DFT results

compound & space group & system & theory & remark & result \\
\hline
HfPt3S8 & C2/m & Al substituting for Pt (site 2 of 2), 1 in 9 & HSE06+D3(BJ) & doubtful & cell spin magnetic moment 0.249 μ_B; largest local spin magnetic moment μ_spin 0.032 μ_B \\
monoclinic Al₄SrO₇ & C2/c, monoclinic & K at the Sr position, substituted fraction x = 1/4 & TASK & - & cell spin magnetic moment 0.997 μ_B; largest local spin magnetic moment μ_spin 0.431 μ_B \\
monoclinic V₃Ba₂O₉ & P2₁, monoclinic & Ta at the vanadium position (site 2 of 3), substituted fraction x = 1/6 & r2SCAN+D3(BJ)-ATM & - & cell spin magnetic moment 2 μ_B; largest local spin magnetic moment μ_spin 0.769 μ_B \\
triclinic MoWS₃Se & P1̄, triclinic & Sb at the Mo position, substituted fraction x = 1/4 & optPBE-vdW & doubtful & cell spin magnetic moment 0.120 μ_B; largest local spin magnetic moment μ_spin 0.058 μ_B \\
pyrite-type PbO₂ & - & Rh at the Pb position, substituted fraction x = 1/8 & LDA & doubtful: the moment doesn't fit the electron count, so bands are partly filled on this k-mesh & cell spin magnetic moment 1.283 μ_B; largest local spin magnetic moment μ_spin 0.671 μ_B \\
trigonal Ga₂InN₂As & P3m1, trigonal & neutral vacancy on the Ga sublattice (next to 4 N), 48 atoms per supercell & rMS-RPBEl & doubtful & cell spin magnetic moment 0.999 μ_B \\
triclinic H₂CuSeO₅ & P1̄, triclinic & neutral vacancy on the H sublattice (site 2 of 2), 36 atoms per supercell & PBEsol & doubtful & cell spin magnetic moment 3 μ_B \\
monoclinic Ca₃Li₄Si₂N₆ & C2/m, monoclinic & neutral vacancy on the Li sublattice, 30 atoms per supercell & GAM & doubtful: the moment doesn't fit the electron count, so bands are partly filled on this k-mesh & cell spin magnetic moment 0.525 μ_B; largest local spin magnetic moment μ_spin 0.058 μ_B \\
trigonal PtLaSbO₆ & P312, trigonal & neutral vacancy on the Pt sublattice, 54 atoms per supercell & r²SCAN & - & cell spin magnetic moment 4 μ_B; largest local spin magnetic moment μ_spin 0.346 μ_B \\
cubic TiZnF₆ & Fm3̄m, cubic & neutral vacancy on the F sublattice, 32 atoms per supercell & MVS & - & cell spin magnetic moment 1 μ_B; largest local spin magnetic moment μ_spin 0.429 μ_B \\
LaSc3O6 & R3 & Sr substituting for La, 1 in 4 & r²SCAN & - & cell spin magnetic moment 1 μ_B; largest local spin magnetic moment μ_spin 0.095 μ_B \\
zinc blende CdSe & - & Sn at the Se position, substituted fraction x = 1/16 & r²SCAN & - & cell spin magnetic moment 2 μ_B; largest local spin magnetic moment μ_spin 0.500 μ_B \\
monoclinic KH₃Cu₂P₂O₈F₂ & C2/m, monoclinic & neutral vacancy on the P sublattice, 36 atoms per supercell & SCAN+rVV10 & - & cell spin magnetic moment 7.001 μ_B; largest local spin magnetic moment μ_spin 0.958 μ_B \\
orthorhombic CdP₂ & - & Mn at the P position (site 2 of 2), substituted fraction x = 1/16 & LDA & - & cell spin magnetic moment 4 μ_B; largest local spin magnetic moment μ_spin 3.931 μ_B \\
tetragonal GaNa₃I₄ & I4/mmm, tetragonal & Sn at the Ga position, substituted fraction x = 1/4 & r²SCAN & doubtful & cell spin magnetic moment 0.333 μ_B; largest local spin magnetic moment μ_spin 0.159 μ_B \\
orthorhombic Sn₂PO₄Cl & Ama2, orthorhombic & As at the O position (site 3 of 3), substituted fraction x = 1/24 & HLE16 & - & cell spin magnetic moment 1.031 μ_B; largest local spin magnetic moment μ_spin 0.437 μ_B \\